r²SCAN ΔSCF run on non-crystalline Ga-Zn oxide of metal composition Ga:Zn = 1:1, O atom (neighbours Ga at 1.88 Å (which has 3 O), Ga at 1.92 Å (5 O), Zn at 1.99 Å (4 O); 1.79 Å from the defect) at an O vacancy with one H 4.0 Å away (charge -1; as H on metal; the missing O was bonded to 2 Ga and 2 Zn; the metals nearest to the vacant site are Ga at 1.3 Å, Zn at 1.8 Å, Zn at 2.1 Å, Zn at 3.2 Å and Zn at 3.4 Å) (remark: not checked against measurements; a learned potential made the glass; metals trap two of the electrons; without the cell's charged background, about 0.2 eV higher per unit of positive charge) finished: O 1s core-level shift (CLS) from the mean O binding energy in the pristine film = -1.19 eV
rev-vdW-DF2//r²SCAN+rVV10 run on monoclinic HfO2(-111) bearing 2.3 terminal OH and 2.3 bridging OH per nm² (hydroxylated), reaction O-H* + O-AlMe2* → (O)2AlMe* + CH4 (later ligand exchange; following O-H* + AlMe3 → O-AlMe2* + CH4; the grafted Al is bonded to one O and one OH of the surface), simulation box cross-sectional area: 1.31 nm2 (remark: r2SCAN+rVV10 missed its lab check on barriers) finished: activation energy = 1.23 eV, E_a,rev (from adsorbed products) = 1.16 eV
HSE run on alpha-Al2O3 (R-3c), vacancy of O next to a vacancy of O, net spin 0 μB at charge +2 and 1 μB at charge +1 (remark: such values missed their lab check) finished: full width at half maximum of the emission band at 0 K for electron capture at charge +2 = 0.67 eV, emission linewidth at 0 K for hole capture by the +1 charge state = 0.68 eV
r²SCAN+rVV10 run on OH-terminated α-cristobalite SiO2(101) with 4.9 single Si-OH groups per nm², band of the O-H stretch of OH bonded to Si and Y (one mode per cell) at the reacting site before the step Y-O-H* + HfCl4 → Y-O-HfCl3* + HCl (earlier: YCp3 binds at O-H and loses Cp as CpH, then H2O replaces the grafted group's Cp with OH, releasing CpH (twice)), computational cell 1.6 nm² in area (remark: one OH had gained or lost an atom beforehand, which the equation doesn't show) finished: average interatomic distance in the bonds that stretch = 0.961 Å
HSE run on oxygen vacancy (V_O) close to the interface between amorphous Al2O3 and amorphous SiO2, d = 3.2 Å from interface 2 into a-Al2O3, local coordination 3 × Al (remark: one site in one model; a metastable level; not converged with the cell's size; an unsure charge correction; a lower structure may be missing; this method missed its lab check; includes rebonding) finished: vertical CTL (+1 → +2) referenced to the VBM of a-Al2O3 = 1.32 eV, energy gained by relaxing the defect in charge state +2 from the geometry of charge state +1 = 2.83 eV, ΔQ = (Σ m_i ΔR_i²)^½ between charge states +2 and +1 = 10.2 amu^½ Å
LAK on r²SCAN geometries run on InSb (F-43m) with Se replacing 6.25% of the Sb atoms (9.0×10²⁰ cm⁻³), periodically repeated neutral impurity, at the pure host's r2SCAN+rVV10 lattice constants, SOC not included (remark: not checked against measurements) finished: Fermi energy measured from the bottom of the conduction band for rigid filling of the undoped host bands with as many electrons = 0.999 eV, D(E_F) for rigid bands of the pure host at matched electron density = 4.1e+21 per eV per cm³
r²SCAN+rVV10 run on a-TiSi2O6, reaction Ti-O + NH3 → Ti-NH2 + H-O of one molecule with one Ti-O bond, attack at the Ti of one TiO5 unit, 1.79 Å bond taken as typical, leaving O shared by 2 Ti with a bridging angle of 120° (remark: a learned potential made the glass; other bonds change too) finished: ZPVE contribution to the reactant-complex energy (w.r.t. the infinitely separated molecule and glass) = 0.15 eV
r²SCAN run on amorphous Ga2O3, O atom (bonded to 3 Ga; 1.94 Å from the defect) at an O vacancy (charge 0; the missing O was bonded to 3 Ga; nearest metals Ga at 2.1 Å, Ga at 2.1 Å, Ga at 2.3 Å, Ga at 3.0 Å and Ga at 3.2 Å) (remark: not checked against measurements; a learned potential made the glass; with the core hole its sign may differ) finished: O 1s binding energy shift in the initial-state approximation, relative to the O mean in the pristine film = 0.41 eV, initial-state contribution to the O 1s binding energy shift, referenced to the same atom with no defect present = 0.56 eV
r²SCAN on HSE06 geometries run on monoclinic ZrO2 (P21/c), Si on Zr's site next to interstitial H, charge 0, spin 1/2, about C1 symmetry, nucleus: O with 1 Si at 1.64 Å and 2 Zr at 2.16 to 2.17 Å, 1.64 Å from the atom with the most spin (remark: this charge is never the stable one; in a test radical the isotropic part was over 25% off the all-electron value) finished: a_iso(¹⁷O) = -15.1 MHz, ¹⁷O dipolar hyperfine coupling T (A∥ = a_iso + 2T) = -6.19 MHz
HSE run on O-vacancy defect near the interface between Al2SiO5 and GaN(0001), at 2.5 Å from interface 2 into amorphous Al2SiO5 (GaN (000-1), N face, against Al2SiO5), site bonded to 1 Al plus 1 Si (remark: one site in one model; shallow levels aren't counted; a nearby site is lower; a lower state of another sort isn't counted; a lower structure may be missing) finished: q(E_F = E_VBM), GaN = 2 e, most stable defect charge when the Fermi energy is at the bottom of the GaN conduction band = 0.00 e
LC-ωPBE-D3(BJ)/SMD//B3LYP-D4 run on Si–N bond-breaking reaction between HF2⁻ and SiF2-NH in the Si3N4 model ring SiF2NH(SiH2NH)3 under aqueous conditions, explicit solvation by 3 further H2O, 1 mol dm⁻³ etchant, by an associative mechanism (remark: this method missed its lab check) finished: ΔG_RC relative to isolated reactants (T = 25 °C) = 22.5 kJ/mol, first transition-state free energy referenced to the reactants at infinite separation (silicon–fluorine bond formation, 25 °C) = 37.2 kJ/mol, Gibbs free energy at 25 °C of adduct intermediate Int1 referenced to the infinitely separated reactants = 10.5 kJ/mol, Gibbs free energy change from the isolated reactants to the second transition state (involving 2 H transfers) at 25 °C = 26.2 kJ/mol, Gibbs free energy of the second intermediate (adduct) relative to the separated reactants at 25 °C = 2.1 kJ/mol, Int3 adduct free energy vs. free reactants (25 °C) = 2.4 kJ/mol
PBE0-D3(BJ)//ωB97X-D3(BJ) run on vapor-phase conversion of RuOF4 and SiH2Cl2 into RuOClF3 and SiH2ClF by exchange of ligands (remark: not checked against measurements) finished: ΔH of reaction at 298 K = -81.1 kJ/mol
HSE06 band edges on the r²SCAN+rVV10 line-up run on a shorted capacitor of polar (Pca21) ZrO2 (111) between Cr(111) electrodes, 6 cation planes thick, bcc Cr strained to fit the film, abrupt single-domain model, polarization counted from cubic fluorite (remark: this method missed its lab check; the electrode is strained by up to 6.5%; an electrode reconstructed; sensitive to spin) finished: Schottky barrier for electrons Φ_Bn (P away from the contact) = 1.35 eV, electron barrier height for polarization directed toward the interface = 1.74 eV, Φ_p (P pointing away from the interface) = 4.19 eV, hole injection barrier at the electrode to which the polarization points = 3.80 eV
r²SCAN ΔSCF run on amorphous indium gallium zinc oxide with an atomic ratio of In:Ga:Zn = 3:1:2, O atom (neighbours Zn at 1.98 Å (which has 5 O), In at 2.06 Å (5 O), In at 2.18 Å (5 O); 3.78 Å from the defect) at an O vacancy with one H 4.4 Å away (charge -1; as H on metal; the missing O was bonded to 3 In; the metals nearest to the vacant site are In at 1.5 Å, In at 2.2 Å, Ga at 2.5 Å, In at 2.7 Å and In at 3.5 Å) (remark: not checked against measurements; a learned potential made the glass; it may ionize in a larger cell; metals trap two of the electrons, and in HSE06 such forms are almost never as stable as charge +1; includes a lasting rearrangement of the glass; without the cell's charged background, about 0.2 eV higher per unit of positive charge) finished: O 1s core-level shift (CLS) from the mean O binding energy in the pristine film = -0.89 eV
rev-vdW-DF2 run on loss of one H atom from adsorbed CH3NCH2 to the Al/Ru-terminated RuAl(110) surface, leaving CH3NCH* and H* finished: TS C···H distance (bond cleavage) = 1.42 Å, imaginary frequency of the transition state (magnitude, rigid slab) = 558 cm-1, total net Bader charge of the adsorbed species in the TS geometry = -0.79 e
ωB97X-D3(BJ) run on gaseous Pt(MeCp)(CH3)2F finished: electric dipole moment = 5.16 D
rev-vdW-DF2 on r²SCAN+rVV10 geometries run on a-La2Si2O7, reaction La-O + HBr → La-Br + H-O of one molecule with one La-O bond, for one 2.41 Å bond chosen for a low-energy transition state, attacked La bonded to 7 O, leaving O bonded to 1 Si and 2 La at 97° and 121° to that bond (remark: the same calculation in r2SCAN+rVV10 missed its lab check on reaction energies; a learned potential made the glass; other bonds change too; the search is unsure in glasses with a metal; the molecule falls apart with no barrier; the attacked bond doesn't fully break) finished: product-state energy with the free molecule plus empty glass as the zero of energy (negative = more stable) = -1.21 eV
HSE06-D3(BJ)//r²SCAN+rVV10 with a ωB97M-V cluster correction run on Ge(100)-(2×1):F with one F per dimer atom, etch step (*Ge)GeF3 + HF(g) → *GeH + GeF4(g) (HF breaking the last Ge-Ge back bond; once the site has reacted with 2 F2), simulation box with 1.28 nm² in-plane area (remark: not checked against measurements) finished: energy change on adsorption of the intact reactant (negative if bound) = -0.57 eV
PBEsol on r²SCAN+rVV10 geometries run on free-standing (-111) slab of monoclinic (P21/c) ZrO2 with 6 cation layers, with 2 H2O taken up on each face, doped with 1 Ti for Zr per 44 Å² cell, dopants in the outermost cation layer (remark: not checked against measurements; sensitive to the arrangement of H) finished: vacuum-level offset of the doped film minus that of the undoped film (dopant-side face relative to the opposite face) = -0.26 eV
PBEsol on r²SCAN+rVV10 geometries run on a shorted capacitor of tetragonal (P4mm) PbZr0.5Ti0.5O3 (001) between Pt(001) electrodes, 16 cation planes thick, ending in (Zr,Ti)O2 below and PbO above, ordered alloy, fcc Pt strained to fit the film, abrupt single-domain model, polarized toward the top interface (remark: not checked against measurements) finished: E_⊥ in the film (normal to the film plane, negative if opposing P) = -0.6 MV/cm
rev-vdW-DF2 run on additional H adatom on Co/Si-terminated CoSi(100) already covered with 17.9 H per nm², slab area 1.17 × 10⁻¹⁴ cm² per cell finished: Bader net charge Q_ads = -0.29 e, adsorption-induced work function change = -0.03 eV, upper end of the adsorbate's harmonic vibrational spectrum = 1703 cm-1
r²SCAN+rVV10 run on a-GeSe2, one HCl molecule, energetically preferred site in one glass model, centered 3.51 Å from the nearest atom of the unperturbed network, closest approach H–Se at 2.40 Å, guest at rest (remark: a learned potential made the glass) finished: net Bader charge on the molecule = -0.06 e, bond distance within the molecule = 1.310 Å, largest single-atom displacement of the glass network = 0.16 Å, glass deformation energy E_def = 0.02 eV
PBEsol on HSE06 geometries run on A-lanthanum(III) oxide, iron replacing lanthanum, charge 0, spin 5/2, about C3v symmetry, nucleus: O with 1 Fe at 1.93 Å and 3 La at 2.37 Å, 1.93 Å from the atom with the most spin finished: a_iso(¹⁷O) = -10.3 MHz, ¹⁷O dipolar hyperfine coupling T (A∥ = a_iso + 2T) = -2.49 MHz, ¹⁷O quadrupole coupling constant = -2.13 MHz, atomic spin population (Voronoi partitioning) = 0.229 electrons
r²SCAN on HSE06 geometries run on zinc blende indium(III) phosphide (F-43m), antisite phosphorus on the indium sublattice, charge +1, spin 1/2, about C3v symmetry, nucleus: In with 4 P at 2.54 to 2.61 Å, 6.44 Å from the atom with the most spin, mean of 3 alike (remark: its structure isn't quite that of the measured centre; the isotropic part lacks core polarization; in a test radical the isotropic part was over 25% off the all-electron value) finished: isotropic hyperfine coupling constant a_iso for ¹¹⁵In = 99.8 MHz, ¹¹⁵In dipolar hyperfine coupling T (A∥ = A_iso + 2T) = 5.09 MHz
rev-vdW-DF2//r²SCAN+rVV10 run on initially unpassivated rhodium (100) surface with chlorine adsorbed to an areal density of 20.9 atoms/nm², reaction 1/2 Cl2(g) → Cl(surface), periodic surface cell, 1.15 nm² in area (remark: r2SCAN+rVV10 missed its lab check; a rebuilt layer, which a real surface needn't reach; r2SCAN+rVV10's magnetism here may be an artefact) finished: mean differential reaction energy over the range from zero to this coverage = -1.18 eV, average reaction energy from 13.9 per nm² to this coverage = -0.65 eV
DFT-LDA run on zinc blende AlN with Ca on 16.7% of the cation sites and Ge on 16.7% of the cation sites, stress-free, one quasi-random Al32Ca8Ge8N48 cell (remark: not checked against measurements) finished: E − E_wz = 50.1 meV per formula unit
rev-vdW-DF2 run on bare Re(0001), ordered monolayer of the phosphonic acid C6H7O3P (R-PO(OH)2 → RPO3H* + ½ H2, R = phenyl), 5.08 molecules per nm², 2 per cell (remark: this kind of calculation missed its lab check; such tilts were far too large) finished: average chain tilt angle with respect to the surface normal = 2.5 °
ωB97X-D3(BJ) run on gas-phase ligand exchange Mo(CH2CHCH2)Cp(CO)2 + SiCl4 → MoCpCl(CO)2 + SiCl3CH2CHCH2 finished: ΔS of reaction at 1 bar and 298 K = 56.4 J/(mol K), ΔZPE of reaction = -5.2 kJ/mol
PBEsol ΔSCF on HSE06 geometries run on SiO2 (nitrided) on SiC (4H polytype, polar planes), Si atom (bonded to 1 H at 1.46 Å, 2 O at 1.62 to 1.65 Å and 1 N at 1.72 Å; bonded to the added H; 1.8 Å into the amorphous SiO2 from the interface at the Si face (0001) of 4H-SiC) at an O vacancy with added H (charge 0; spin moment 1 μB; 1.6 Å into the amorphous SiO2 from the interface at the Si face (0001) of 4H-SiC) in a stack (remark: atoms' shifts narrowly missed their lab check; one small model of the interface; a lower structure may be missing; the frozen core made Si's shifts 12% too large in test molecules) finished: initial-state component of the Si 2p CLS vs. the same atom in the defect-free cell = -0.49 eV, final-state contribution to the Si 2p core-level shift relative to the same atom without the defect = -0.07 eV
r²SCAN run on amorphous indium gallium zinc oxide with an atomic ratio of In:Ga:Zn = 1:1:4, Ga atom (bonded to 4 O; 2.61 Å from the defect) at interstitial H (charge -1; as a hydroxyl; nearest metals Ga at 2.4 Å, Ga at 2.6 Å, Ga at 2.6 Å, Zn at 2.7 Å and Zn at 2.8 Å) (remark: not checked against measurements; a learned potential made the glass; it may ionize in a larger cell; metals trap two of the electrons, and in HSE06 such forms are almost never as stable as charge +1; includes a lasting rearrangement of the glass; without the cell's charged background, about 0.2 eV higher per unit of positive charge; with the core hole its sign may differ) finished: Ga 1s binding energy shift in the initial-state approximation, relative to the Ga mean in the pristine film = 0.40 eV, initial-state contribution to the Ga 1s binding energy shift, referenced to the same atom with no defect present = 0.22 eV
LAK on r²SCAN geometries run on non-crystalline In-Zn oxide of metal composition In:Zn = 1:1, O atom (bonded to 1 In and 3 Zn; 3.38 Å from the defect) at an O vacancy (charge +2; the missing O was bonded to 1 In and 2 Zn; nearest metals Zn at 2.0 Å, In at 2.1 Å, Zn at 2.4 Å, Zn at 3.4 Å and Zn at 3.4 Å) (remark: such values missed their lab check; a learned potential made the glass; includes a lasting rearrangement of the glass; the sign means little, as η is near 1) finished: C_Q(¹⁷O) = 1.59 MHz
ωB97X-D3(BJ) run on gaseous BMe3(NHMe2), name: (dimethylamine)trimethylboron finished: charge on the B atom from Hirshfeld population analysis (HPA) = 0.05 e, stockholder (Hirshfeld) charge on each methyl ligand = -0.15 e, Hirshfeld charge of the dimethylamine ligand = 0.39 e